Computed values

formula, symmetry, functional, volume [Å³/atom]
Sr7Se2Cl10, "C2/m, no. 12", DFT-PBE, 33
Cs4Cu3O4, "I-4, no. 82", r²SCAN+rVV10, 23